Calculated properties

At the hybrid DFT (HSE06) level, Zn2TeSe in P-4m2 shows a computed band gap of 1.99 eV. In experiments on ZnSe0.5Te0.5 (alloy, F-43m), the band gap is 2.12 eV.

At the r²SCAN+rVV10 level, 1T-silicon ditelluride shows a computed band gap of 0.00 eV.

At the hybrid DFT (HSE06) level, BaGe7N10 in Pc shows a computed band gap of 3.85 eV.

At the DFT (r2SCAN) level, ScNi₄Zn₈ in I4/mmm, #139 shows a computed band gap of 0.00 eV.

At the DFT (r2SCAN) level, D024 TiNi₃ shows a computed band gap of 0.00 eV.

At the hybrid DFT (HSE06) level, Li₂BaSnTe₄ in I4̄2m, #121 shows a computed band gap of 1.22 eV.

According to hybrid DFT (HSE06), ZnCrO₄ (zinc chromate) in Cmcm, #63 has a computed band gap of 3.34 eV.

According to hybrid DFT (HSE06), ordered Sn₀.₅Si₀.₅C in Pna2₁, #33 has a computed band gap of 3.26 eV.